DFT (LDA) run on Cs2KIrH6 [Fm-3m, #225] (remark: doubtful) finished: directionally averaged hole effective mass (harmonic mean) = 7.772 m_0
DFT-HSE06 run on Ba6Au2Al [Fmmm], neutral Au interstitial, 27-atom cell finished: DOS within ~0.4 eV of E_F = 0.718 states/eV per atom
TM run on V2Se [P4/nmm, #129], sheet, 1 layer thick (remark: doubtful: it includes the strain energy of another functional's geometry) finished: formation energy from the elements = -0.48 eV per atom
HISS run on Ru2CoNiAl4 [I4/mmm, #139] finished: calculated energy band gap = 0.00 eV
DFT-HSE06 run on BaCuTe2 [P4/nmm] finished: DOS within ~0.4 eV of E_F = 0.214 states/eV per atom
HSE06+SOC run on Hf4S7Se, sheet finished: ionization potential = 6.63 eV
PET-OMat-S (machine-learned potential) run on ZrPtIn [F-43m, #216], (1 1 0) facet, 6.7 Å thin film finished: surface energy = 1.30 J m-2
BEEF-vdW run on Sc12TiIn3 [P4/mmm, #123], neutral Ti antisite on the Sc site (site 3 of 5), simulation box of 32 atoms finished: DOS within ~0.4 eV of E_F = 1.476 states/eV per atom
optB88-vdW run on CsTl2NbTe4 [I-42m, #121], (1 0 0) facet, 8.2 Å thin film finished: CBM depth below vacuum = 3.92 eV
DFT-PBEsol run on Y4Zn2SnSiN8 [Cm, #8] finished: directionally averaged hole effective mass (harmonic mean) = 2.173 m_0
DFT-r2SCAN run on Fr2AgTlI6 [Fm-3m, #225], Mg incorporated on the Tl sublattice, 1/4 substitution (remark: doubtful) finished: DOS within ~0.4 eV of E_F = 0.553 states/eV per atom
rVV10 run on W3VS7Te [P3m1, #156], Sb incorporated on the W sublattice (site 1 of 3), 1/12 substitution finished: DOS within ~0.4 eV of E_F = 0.267 states/eV per atom, spin polarization near E_F = -14.17 %, net magnetic moment of the simulation cell (spin only) = 3.186 Bohr magnetons, maximum local spin moment = 0.678 Bohr magnetons
DFT-HSE06 run on BaLaNO [Pca21], (100) surface, 11.1 Å film finished: CBM depth below vacuum = 1.03 eV
DFT-r2SCAN run on CsCaAt3 [P6_3/mmc, #194], K incorporated on the Cs sublattice, 1/6 substitution (remark: doubtful: a reported test of magnetic order or of stability may not show what is said of it) finished: ΔE_sub = 0.62 eV
DFT-PBEsol run on Fe2PtAu [P4/mmm, #123] finished: lowest q = 0 optical phonon frequency ν_opt (minus sign if imaginary) = 73.77 1/cm
DFT-r2SCAN run on Y4Rh2Au [R-3m, #166], (10-11) facet, 8.2 Å thin film finished: surface energy = 1.07 J m-2
DFT-HSE06 run on HfTi3Bi2P2 [P3m1, #156], (11-20) facet, 7.3 Å thin film (remark: doubtful: it includes the strain energy of another functional's geometry) finished: surface energy = 1.47 J m-2
DFT-HSE06 run on TiNiAl2 [P3m1, #156], (11-20) facet, 9.8 Å thin film finished: DOS within ~0.2 eV of E_F = 0.487 states/eV per atom
r2SCAN+D3(BJ)-ATM run on LiAuH2 [R-3m, #166], (11-20) facet, 7.8 Å thin film finished: ionization potential = 4.86 eV
PET-OMAD-S (machine-learned potential) run on ScSbS2 [C2/c, #15] finished: cell volume per atom = 22.9 Å^3/atom
DFT-r2SCAN run on Mn2CoSn [F-43m, #216], Ti incorporated on the Mn sublattice (next to 4 Mn and 4 Sn), 1/16 substitution (remark: doubtful: the run may have ended in a false, metastable or unconverged electronic or spin state) finished: a-axis lattice constant = 6.214 angstrom, average distance from the dopant site to its 8 nearest neighbors = 2.712 angstrom, ΔV/V (per-atom volumes) = 0.520 %
HISS run on AcScO3 [Imma, #74] finished: calculated largest energy gap near the Fermi level = 6.487 eV, calculated HOMO-LUMO gap = 6.487 eV
DFT-PBEsol run on Nb4InC2Se [P-6m2, #187] finished: formation energy from the elements = -0.64 eV per atom
DFT-r2SCAN run on In2S2Se, neutral S-site vacancy in a sheet, simulation box of 35 atoms (remark: doubtful) finished: electron work function = 5.17 eV
r2SCAN+rVV10 run on TiPtGe2 [Pmc2_1, #26], (1 1 0) facet, 8.9 Å thin film (remark: doubtful: it includes the strain energy of another functional's geometry) finished: surface energy = 1.27 J m-2
DFT-PBEsol run on Hf11CdSi8 [I4/m, #87] finished: DOS within ~0.4 eV of E_F = 0.532 states/eV per atom
HISS run on Y2Ni2Cu3 [C2/m, #12], (1 0 0) facet, 8.8 Å thin film finished: DOS within ~0.2 eV of E_F = 0.374 states/eV per atom
PET-OMAD-S+D3(BJ) (machine-learned potential) run on SbTeCl [P3m1, #156] finished: cell volume per atom = 28.6 Å^3/atom
DFT-r2SCAN run on Ti8Ta6Al [R-3, #148], (0001) facet, 11.2 Å thin film finished: average nearest-neighbor distance = 2.673 angstrom, slab thickness between the outermost nuclei = 9.787 angstrom, separation of the closest pair of atoms = 2.618 angstrom
DFT-r2SCAN run on Nb2W4Mo3 [P-3m1, #164] finished: a-axis lattice constant = 4.512 angstrom, cell length c = 8.294 angstrom, volumetric mass density = 13.73 g/cm^3, average nearest-neighbor distance = 2.743 angstrom, separation of the closest pair of atoms = 2.721 angstrom
PET-OMat-S (machine-learned potential) run on YMnRuC2 [I-4m2], Fe substituting for Ru, 1 in 5 finished: ΔE_sub = -0.93 eV
DFT-HSE06 run on VCr8 [I4/mmm, #139], (1 0 0) facet, 8.5 Å thin film finished: calculated energy band gap = 0.00 eV